Computed values

Compound	Symmetry	System	Functional	Magnetic moment [Bohr magnetons per atom]
WCo4Pt	F-43m	-	HISS	0.91
MnFeW2P4	P-3m1	1 + 1 superlattice	PBEsol	0.20